Task: estimate the rev-vdW-DF2 result for AlH2(CH3) on Al-terminated Al3Ta(110) (remark: this method missed its lab check on binding energies).
Answer: harmonic free energy of adsorption at 10 Pa (200 °C) -0.82 eV, harmonic free energy of adsorption at 10 Pa (300 °C) -0.55 eV and harmonic free energy of adsorption at 10 Pa (400 °C) -0.28 eV

Q: What does B2GP-PLYP-D3(BJ)//ωB97X-D3(BJ) give for the gas-phase dissociative ionization e⁻ + Zn(NEt2)2 → Zn(NEt2) + NEt2⁺ (rearranged) + 2 e⁻ (remark: not checked against measurements)?
A: The thermochemical threshold energy at 0 K is 8.23 eV.

Task: estimate the r2SCAN+rVV10 result for CO adsorbed on Si(100)-(2×1), with one OH and one H on each dimer, and every OH on the same side of the row (coverage 0.85 per nm², intact) (remark: at best metastable, as a reacted form is lower in r2SCAN+rVV10).
Answer: net Bader charge on the adsorbate 0.01 e and vacuum level shift on adsorption 0.00 eV

Task: estimate the RPBE//rev-vdW-DF2 result for Ti(HF)(NH)F adsorbed on the N/Ti termination of TiN(100) (remark: the same calculation in rev-vdW-DF2 missed its lab check; some starts fell apart, so it may be short-lived).
Answer: formation energy (against Ti(s), HF(g), NH3(g) and H2(g)) -1.85 eV